crystal	symmetry	theory	remark	ΔE_mix vs. F-43m CdTe and F-43m MgTe [meV per atom]
ordered Mg0.75Cd0.25Te	P-43m	TPSS	doubtful: it includes the strain energy of another functional's geometry	1.454
ordered Mg0.5Cd0.5Te	P-4m2	TPSS	doubtful: it includes the strain energy of another functional's geometry	2.234